Simulation summary

r²SCAN predicts that Sc4SbS3 (Pmm2, No. 25) has a volume of 20.1 Å³/atom.
r²SCAN+SOC gives SnVMoS6 (P3m1) (at 4 GPa) a magnetic moment of 0.12 μB per atom.
PBEsol gives Ba3In2As2P2 (Cm) (-0.75% biaxial strain in the (001) plane) a strain energy of 0.909 meV/atom and a mean biaxial stress (tension positive) of -0.598 GPa.
PBEsol+U predicts that AuScO2 (R-3m, No. 166) has a bulk modulus B0 of 150 GPa.